Compound & Space group & Theory & Result \\
\hline
BaMn2Sb2O & P4/mmm & DFT (PBEsol) & longitudinal acoustic velocity (polycrystalline average) 3.930 km/s; shear sound speed (polycrystalline) 2.132 km/s; θD^el 255.8 K \\
BaCuIn3 & I-4m2 & r2SCAN meta-GGA & DOS within ~0.2 eV of EF 0.399 states/eV per atom \\